DFT results

When interstitial F in monoclinic zirconium dioxide (total magnetic moment 1 μB for q = 0 and 0 μB for q = -1, metastable configuration at q = -1) is calculated with hybrid DFT (HSE06) (remark: such values missed their lab check), the relaxation energy in charge state 0, from the equilibrium geometry of charge state -1 is 1.53 eV, the Huang–Rhys factor for lattice relaxation after the charge-state change -1 → 0, evaluated in charge state 0 is 44, the effective phonon frequency ħΩ for charge state 0 in the 0/-1 configuration coordinate diagram is 31 meV, the relaxation energy in charge state -1, from the equilibrium geometry of charge state 0 is 1.86 eV, the Huang–Rhys factor for lattice relaxation after the charge-state change 0 → -1, evaluated in charge state -1 is 49 and the effective phonon frequency ħΩ for charge state -1 in the 0/-1 configuration coordinate diagram is 35 meV.
When a silicon divacancy in 4H-silicon carbide (Si_k–Si_k site pair, M(q = 0) = 2 μ_B, M(q = -1) = 3 μ_B) is calculated with DFT (r2SCAN) (remark: the same atoms are lower as another defect; the spin is unsure; may be a broken-symmetry spin state; such values missed their lab check), the relaxation energy in charge state 0, from the equilibrium geometry of charge state -1 is 0.34 eV, the Huang–Rhys factor for lattice relaxation after the charge-state change -1 → 0, evaluated in charge state 0 is 5.0, the effective phonon frequency ħΩ for charge state 0 in the 0/-1 configuration coordinate diagram is 59 meV, the relaxation energy in charge state -1, from the equilibrium geometry of charge state 0 is 0.30 eV, the Huang–Rhys factor for lattice relaxation after the charge-state change 0 → -1, evaluated in charge state -1 is 4.5 and the effective phonon frequency ħΩ for charge state -1 in the 0/-1 configuration coordinate diagram is 56 meV.
When the reaction Ti(NMe2)4 → Ti(NMe2)3* + NMe2* (Ti(NMe2)4 = tetrakis(dimethylamido)titanium) at a full inhibitor layer of butanethiol (bound by BuSH → C4H9S* + ½ H2; 5.7 per nm²), less one molecule per cell, on bare Ru(0001) surface (lateral cell area 1.57 nm², under 10 Pa of gas) is calculated with transition-state theory on rev-vdW-DF2//r2SCAN+rVV10 (remark: not checked against measurements; from a constrained structure, not a true saddle; the final products' energy is unknown; with estimated vibrations), the log10(r_net / s⁻¹) per site at 150 °C, competing reactions neglected is -63.5, the log10(r_net / s⁻¹) per site at 250 °C, competing reactions neglected is -52.7 and the log10(r_net / s⁻¹) per site at 350 °C, competing reactions neglected is -45.3.
When an O atom (bonded to 3 In and 1 Zn; 3.38 Å from the defect) at interstitial H (charge -1; as H on metal; nearest metals Zn at 1.7 Å, In at 1.8 Å, Zn at 3.0 Å, In at 3.2 Å and In at 3.3 Å) in amorphous indium-zinc oxide (2:1 In:Zn) is calculated with DFT (r2SCAN) (remark: not checked against measurements; a learned potential made the glass; usually not the lowest form at this charge; without the cell's charged background, about 0.2 eV higher per unit of positive charge; with the core hole its sign may differ), the ΔEB(O 1s, initial state) with respect to the pristine-film O average is 0.00 eV and the change in the atom's initial-state O 1s binding energy on introducing the defect is 0.00 eV.
We ran DFT (r2SCAN) on Ni on Si's site in Si2ON2 in Cmc21 and found that its Q_Bader(Ni), q = -1 is 1.38 e, its Q_Bader(Ni), q = -2 is 1.16 e and its Q_Bader(Ni), q = -3 is 0.74 e.
We ran PBE0-D3(BJ)//ωB97X-D3(BJ) on the gas-phase dissociative electron attachment e⁻ + Mg(OH)(OtBu) → Mg(OH)⁻ + OtBu (remark: not checked against measurements) and found that its thermochemical threshold at 0 K is 2.76 eV.
When the reaction YCl2* + F* + SiCl4(g) → YCl3* + SiFCl3(g) at a top Y atom (originally bonded to 3 O and 3 F) on fluorinated bixbyite Y2O3(111), with 3.1 F per nm² (1.94 nm² cell) is calculated with RPBE//r2SCAN+rVV10 (remark: not checked against measurements; a state may be metastable), the ligand-uptake reaction energy is -0.17 eV.
When Ru replacing one Pd atom in isolated 1L pentagonal PdSe₂ is calculated with r2SCAN+rVV10, the stable charge state at midgap Fermi level is 0.00 e.
We ran optB88-vdW//r2SCAN+rVV10 on the reaction HfI4 → HfI3* + I* at a full inhibitor layer of acetylacetone (enol) (bound by Hacac → C5H7O2* + ½ H2; 2.7 per nm²), less one molecule per cell, on bare W(110) surface (1.48 nm² supercell) (remark: not checked against measurements) and found that its transition-state level, with the zero of energy at the separated reactants is -2.49 eV, its transition-state energy relative to the adsorbed state is 0.55 eV, its ΔETS, inhibited minus uninhibited surface, each at its best site is 1.98 eV and its energy change of reaction from isolated reactants to adsorbed products is -2.61 eV.
When the clean InP(110) surface with an adsorbed Cu_2 cluster (lowest total energy among the structures sampled, no cluster-surface reaction) is calculated with DFT-PBEsol (remark: the same calculation in r2SCAN+rVV10 missed its lab check; rests on an intact structure that is metastable against reacting with the surface), the excess energy per atom relative to the bulk metal is 0.89 eV and the E_bind per atom, free-atom reference (positive = stable) is 3.19 eV.
We ran PBE0-D3(BJ)//ωB97X-D3(BJ) on gaseous WOBr⁻ (triplet, anion of: bromooxotungsten) (remark: the singlet is spin-contaminated, so the true gap is probably about twice this; a ground state's spin is unsure) and found that its singlet–triplet splitting ΔEST (singlet minus triplet, no ZPE) is 0.27 eV.
When aqueous Sn-O scission with OH⁻ as the etching species (Sn(OH)₃-OSn(OH)₃ cluster for SnO₂) (6 additional explicit water molecules, 1 M etchant, hydrolysis) is calculated with LC-ωPBE-D3(BJ)/SMD//B3LYP-D4 (remark: this method missed its lab check; in ωB97M-V/SMD it lies below a neighboring minimum, so is no barrier from that side; includes the metal's uptake of water; the metal may hold too few waters; forms with a further bridge, which can be much lower, were left out), the Gibbs energy of activation Δ‡G from separated reactants (tin–oxygen bond cleavage, T = 25 °C) is -124.1 kJ/mol.
When an In atom (with a share of the trapped electrons; neighbours O at 2.09, 2.10, 2.23 and 2.37 Å; nearest metal In at 2.81 Å; 1.96 Å from the defect) at an O vacancy (charge 0; the missing O was bonded to 2 In and 1 Zn; nearest metals In at 1.7 Å, In at 2.0 Å, Zn at 2.6 Å, Ga at 3.4 Å and Ga at 3.7 Å) in InGaZnO₄ with an amorphous structure is calculated with DFT (r2SCAN) (remark: such values missed their lab check, which had only other elements; a learned potential made the glass; the sign means little, as η is near 1), the nuclear quadrupole interaction constant C_Q(¹¹⁵In) is 159 MHz and the quadrupolar asymmetry parameter ηQ is 0.95.
We ran DFT-PBEsol on Ni₂CuSb in Fm-3m, #225 (after r2SCAN structural relaxation) (remark: the lattice has imaginary phonons at 295 K in one or more functionals) and found that its average Fermi velocity is 6.46 ×10⁵ m/s.
We ran DFT (r2SCAN) on C on O's site next to C on Si's site in α-quartz SiO2 in P3221 (charge 0, C1 symmetry, local vibrational mode: the 3rd highest of 3, in a phonon gap) and found that its fractional contribution to the kinetic energy of the mode from one oxygen atom located 1.34 Å from the defect carbon is 0.05, its kinetic energy distribution (KED) fraction for one silicon atom 1.89 Å from the defect's carbon is 0.02 and its angle of the motion from the c axis (for the defect's C nearest to C) is 85 degrees.
When the Σ51 (551)[1-10] symmetric tilt grain boundary in fluorite CoSi2 is calculated with LAK + Landauer transport (remark: the same calculation in r2SCAN missed its lab check on pure metals' clean boundaries; may include another fault beside the boundary; a lower structure may exist; may depend on the cell's size), the specific resistance (resistance × area) is 2.22 fΩ m², the mean electron reflection probability is 64.0 % and the Landauer conductance per unit area is 0.2877 ×10¹⁵ S/m².
We ran HSE06 + Boltzmann transport with a constant mean free path on CaGaN in P4/nmm, #129 (after r2SCAN structural relaxation) (remark: not checked against measurements) and found that its relative resistivity change in a transverse magnetic field (orbital effect, averaged over three axes, B times mean free path of 100 T nm) is 0.45 %, its relative resistivity change in a transverse magnetic field (orbital effect, averaged over three axes, B times mean free path of 1000 T nm) is 24 %, its orbital Δρ∥/ρ0 averaged over three axes at Bℓ = 100 T·nm is 0.12 % and its orbital Δρ∥/ρ0 averaged over three axes at Bℓ = 1000 T·nm is 3.1 %.
When silicon dangling bond with two Si neighbors and one O neighbor, near the interface of a HfO₂/SiO₂ bilayer on Si(001) (0.5 Å into the Si from interface 4, the lower (001) face of Si against SiO2, total charge +1, reaction: Si-F → bare Si + F in a nearby bond) is calculated with HISS (remark: one path at one site in one model; not checked against measurements), the activation energy of the reverse reaction is 1.37 eV.
When an isolated slab with 8 metal-atom layers built from bulk P21/c HfO₂ in the (-101) orientation (εxx = εyy = -3%, clean slab) is calculated with r2SCAN on r2SCAN+rVV10 geometries (remark: not checked against measurements), the surface energy γ (mean of both faces, relative to the equally strained crystal) is 1.5 J/m², the total energy minus that of the strain-free bulk P21/c structure is 468.6 meV per cation, the excess energy of the equally strained parent bulk over the zero-strain bulk monoclinic polymorph (P21/c) is 76.1 meV per cation and the magnitude of the vacuum-level offset between the two faces is 0.00 eV.
When Cl on O's site in amorphous In-Ga-Zn oxide (In:Ga:Zn = 4:1:1) (at an O site originally bonded to In at 2.11 Å, In at 2.11 Å, In at 2.11 Å, Fermi level at the conduction band minimum, against ½Cl2 and ½O2) is calculated with HISS (remark: a learned potential made the glass; not checked against measurements; one site in one model; may include the glass's own relaxation), the formation energy in charge state +1 is 2.43 eV and the formation energy in charge state -1 is 3.17 eV.
When the perovskite phase of PbTiO₃ ((001) film at +2% biaxial strain, space group Amm2) is calculated with r2SCAN+rVV10 (remark: not checked against measurements), the strain energy relative to the unstrained cell is 53.3 meV per formula unit and the mean in-plane stress σ∥ (tension positive) is 2.9 GPa.
We ran r2SCAN ΔSCF on r2SCAN+rVV10 geometries on a surface O atom (bonded to 3 Al, and to Al of the adsorbate; 0.1 Å below the adsorbate-free surface's top heavy atom; one of 3 alike) beside intact adsorbed AlMe2Cl on bare α-Al2O3(0001) (coverage 0.73 per nm²) (remark: its lab check passed, but had no case like this) and found that its oxygen 1s ionisation energy referred to the adsorbate-free surface's vacuum level after calibration against a single measured line is 536.29 eV, its XPS chemical shift of O 1s from the substrate component is 0.95 eV, its initial-state part of BE(O 1s) − BE(substrate O 1s) is 0.74 eV and its O 1s core-level shift from the substrate line (final-state part only) is 0.21 eV.
We ran LC-ωPBE-D3(BJ)/SMD//B3LYP-D4 on the conversion of H₂O and SiH₃(GeH₃) to GeH₃(OH) and SiH₄ in an aqueous medium (1 M in pure H2O, no dissociation, no explicit solvent waters) (remark: checked against only a few measurements) and found that its ΔrG(25 °C) is -3.1 kJ/mol.
When an S atom (in C2H5S; bonded to C, and to 4 Ta of the surface) of reacted EtSH (split into C2H5S (on Ta) and H (on Ta)) on pristine Ta(110) (adsorbate coverage of 0.81 per nm²) is calculated with RPBE ΔSCF on r2SCAN+rVV10 geometries (remark: its lab check passed, but had no case like this; other products may be lower), the S 2p3/2 core-level binding energy relative to EF (calibrated against one experimental peak) is 163.10 eV.
We ran PBEsol with a finer k-mesh on r2SCAN+rVV10 geometries on a shorted MIM structure with nickel-terminated NiAl(001) plates and a (001)-oriented P4mm KNbO₃ insulator (17 cation layers, NbO₂-terminated, CsCl-type NiAl strained to match the film, abrupt interfaces, single domain) (remark: the same calculation in r2SCAN+rVV10 missed its lab check; sensitive to the k-mesh; carriers spilled into the film in r2SCAN+rVV10, so barriers and fields reflect a pinned band edge, not the interface; includes any change in the interface's bonding) and found that its electron barrier change ΔΦn upon polarization switching (away from the electrode minus toward it) is 0.33 eV.
We ran DFT (r2SCAN) on cubic rocksalt (B1) GaN with 41.7% scandium substitution on the cation sublattice (fully relaxed, single Ga₂₈Sc₂₀N₄₈ SQS) (remark: the same calculation in r2SCAN+rVV10 missed its lab check) and found that its total energy relative to the wurtzite structure is 265.3 meV per formula unit.
When Si(100)-(2×1):H (one H on each dimer atom) with 3.4 H per nm² replaced by I (1.18 nm² surface cell) is calculated with r2SCAN+rVV10 (remark: from a provisional projection), the back-bond strength as mean ICOHP before modification, Si–Si bonds that stay intact at surface Si bonding to 1 added I is -5.35 eV and the ⟨ICOHP⟩ of intact Si–Si backbonds, after modification, surface Si with 1 added I is -5.31 eV.
When the reactant complex of the gas-phase oxidative addition Ir(acac) + NH3 → IrH(acac)(NH2) (singlet; acac: acetylacetonate) is calculated with ωB97M-V//ωB97X-D3(BJ) (remark: not checked against measurements), the ΔH(298 K) relative to separated reactants is -169.5 kJ/mol.
We ran LAK on r2SCAN geometries on SiGe (F-43m) with Al on 1.56% of the Ge sites (3.7×10²⁰ cm⁻³) (ordered alloy, periodic array of neutral dopants, at the undoped r2SCAN lattice, no spin-orbit coupling) (remark: not checked against measurements) and found that its depth of the Fermi level below the VBM is 0.181 eV and its EC − EF is 1.255 eV.
We ran DFT (r2SCAN) on O on the N site next to Ga on the Al site in wurtzite aluminum nitride in P6₃mc, #186 (ground-state structure at each charge state q) (remark: not checked against measurements) and found that its lowest principal value of the elastic dipole tensor for q = +1, EF = E_VBM (positive = expansive) is -1.9 eV, its middle of the three eigenvalues of the elastic dipole P, charge state q = +1, Fermi level pinned at the VBM, P > 0 for expansion is -1.5 eV and its largest principal value of the elastic dipole tensor in charge state +1 with the Fermi level at the VBM (positive for lattice expansion) is 7.7 eV.
We ran PBE0-D3(BJ)/SMD//B3LYP-D4 on the aqueous cleavage of the Si-C bond of Si(OH)3-C(SiH3)3 (a cluster model of SiC or SiCO) by HF2⁻ (3 further explicit waters, etchant at 1 mol/L, associative path) (remark: this method missed its lab check) and found that its Gibbs energy of activation at 25 °C taken as the largest increase from the reactants or any preceding minimum is 81.8 kJ/mol and its per-bond log10 TST rate (rate in s⁻¹) for 1 M etchant at T = 25 °C is -1.5.
We ran r2SCAN ΔSCF on r2SCAN+rVV10 geometries on a Cl atom (bonded to Si, and to Mg of the surface; one of 4 alike) of intact adsorbed SiCl4 on bare MgO(100) (coverage 0.71 per nm²) (remark: its lab check passed, but had no case like this; a bond of the surface opens) and found that its chlorine 2p3/2 ionisation energy referred to the adsorbate-free surface's vacuum level after calibration against a single measured line is 203.88 eV.